Pb3Sn2Se5 (space group I4/mmm, #139), -0.5% biaxial strain in the (001) plane; PBEsol; atomic volume 27.3 Å³/atom
NaBaCoH6 (space group F-43m, #216); vdW-DF2 (remark: without LO-TO splitting); highest optical phonon frequency at Γ 1683 1/cm
CdZrSi2O7 (space group C2, #5), -1.5% uniaxial strain along [100]; HSE06; effective mass of electrons 0.55 mₑ
Rb2KCu3P2 (space group R-3m, #166); PBEsol+D3(BJ); calculated VBM–CBM gap 1.30 eV